Within r2SCAN+U, Cu₂₄Sr₇LiO₃₂ (Cmm2, orthorhombic) (remark: the magnetic order is undecided) is found to have a largest atomic moment of 0.62 μB, a magnetisation of 0.00 T and a size of the spin polarisation at Fermi level of 0.00 %.
Zr3MoSi4O16 (Pmm2) was studied in r2SCAN meta-GGA, where its largest atomic moment equals 1.20 μB, its magnetisation equals 0.00 T and its lead of parallel spins over the best other order equals -1 meV per magnetic atom.
Sc₈Mn₃ZnO₁₆ (P4̄m2, tetragonal) was studied in HSE06 hybrid DFT, where its largest atomic moment equals 4.14 μB, its magnetisation equals 0.00 T and its lead of parallel spins over the best other order equals -5 meV per magnetic atom.
AlGaPt₅Ni (P4/mmm, tetragonal) was studied in r2SCAN meta-GGA, where its largest atomic moment equals 0.81 μB, its magnetisation equals 0.00 T, its size of the spin polarisation at Fermi level equals 0.00 % and its lead of parallel spins over the best other order equals -10 meV per magnetic atom.
Within r2SCAN meta-GGA, PaNF (R-3m) is found to have a largest atomic moment of 0.49 μB, a magnetisation of 0.00 T and a lead of parallel spins over the best other order of -32 meV per magnetic atom.
Within r2SCAN meta-GGA, GaY₂Si (P2₁/m, monoclinic) (remark: the magnetic order is undecided) is found to have a largest atomic moment of 0.10 μB, a magnetisation of 0.00 T, a size of the spin polarisation at Fermi level of 0.00 % and a lead of parallel spins over the best other order of -4 meV per magnetic atom.
Al₂₅Cu₆Co₂₁Ge₂ (Cmmm, orthorhombic) was studied in r2SCAN meta-GGA (remark: the magnetic order is undecided), where its largest atomic moment equals 0.77 μB, its magnetisation equals 0.00 T and its size of the spin polarisation at Fermi level equals 0.00 %.
Within r2SCAN meta-GGA, Be₃Pt₂Ni (P3̄m1, trigonal) is found to have a largest atomic moment of 0.23 μB, a magnetisation of 0.06 T, a size of the spin polarisation at Fermi level of 35 % and a lead of parallel spins over the best other order of 5 meV per magnetic atom.
Ta₃Y₄C₇ (R3̄m, rhombohedral) was studied in r2SCAN meta-GGA (remark: the magnetic order is undecided), where its largest atomic moment equals 0.42 μB, its magnetisation equals 0.03 T, its size of the spin polarisation at Fermi level equals 12 % and its lead of parallel spins over the best other order equals 0.0 meV per magnetic atom.
HfYGe (P4/nmm, tetragonal) was studied in r2SCAN meta-GGA (remark: the magnetic order is undecided), where its largest atomic moment equals 0.11 μB, its magnetisation equals 0.01 T, its size of the spin polarisation at Fermi level equals 21 % and its lead of parallel spins over the best other order equals 0.0 meV per magnetic atom.
Within r2SCAN+U, Mg3W2O10 (C2/c) is found to have a largest atomic moment of 0.81 μB, a magnetisation of 0.00 T and a lead of parallel spins over the best other order of -1 meV per magnetic atom.
η-carbide-type Cu₃Ti₃O was studied in r2SCAN meta-GGA, where its largest atomic moment equals 0.26 μB, its magnetisation equals 0.19 T, its size of the spin polarisation at Fermi level equals 13 % and its lead of parallel spins over the best other order equals 14 meV per magnetic atom.
HgSc₃C (Pm3̄m, cubic) was studied in r2SCAN meta-GGA, where its largest atomic moment equals 0.08 μB, its magnetisation equals 0.08 T, its size of the spin polarisation at Fermi level equals 58 % and its lead of parallel spins over the best other order equals 5 meV per magnetic atom.
Within r2SCAN meta-GGA, Ag3Ir3O11 (Pn-3) is found to have a largest atomic moment of 0.77 μB, a magnetisation of 0.00 T, a size of the spin polarisation at Fermi level of 0.00 % and a lead of parallel spins over the best other order of -22 meV per magnetic atom.
AlPt₂RhFe₂ (P2/m, monoclinic) was studied in r2SCAN meta-GGA (remark: the magnetic order is undecided), where its largest atomic moment equals 3.31 μB, its magnetisation equals 1.08 T, its size of the spin polarisation at Fermi level equals 30 % and its lead of parallel spins over the best other order equals 1 meV per magnetic atom.
InFe₁₅GdSi₁₅O₄₈ (P1, triclinic) was studied in HSEsol, where its largest atomic moment equals 6.85 μB, its magnetisation equals 0.04 T and its lead of parallel spins over the best other order equals -2 meV per magnetic atom.